Within HSE06 on r2SCAN geometries, an O atom (bonded to 1 In, 1 Ga and 2 Zn at 1.93 to 2.16 Å) in glassy InGaZnO$_{4}$ (non-defective cell, melt-quench realization 6) (remark: such values missed their lab check; a learned potential made the glass) is found to have a ¹⁷O quadrupole coupling constant (C_Q) of -1.14 MHz.

Ag$_{Hf}$ in m-hafnium oxide (total magnetic moment 0 μB for q = +1 and 1 μB for q = 0) was studied in HISS (remark: one charge is never the lowest (negative U); one vibration describes it poorly; from an extrapolated curve; such values missed their lab check), where its S (q = +1, from the q = 0 geometry) equals 49.

Within optB88-vdW on rev-vdW-DF2 geometries, an ordered monolayer of the silanetriol C4H12O3Si (O-H* + R-Si(OH)3 → O-Si(OH)2R* + H2O, R = butyl) on α-cristobalite SiO$_{2}$(101) slab with a single-silanol surface coverage of 4.9 per nm² (2.45 molecules per square nanometre, with 1 in the computational cell) (remark: this kind of calculation missed its lab check; such changes were mostly too negative; the silanes aren't cross-linked) is found to have a coating-induced work function change Δφ from the vacuum level shift under flat-band conditions of -0.03 eV.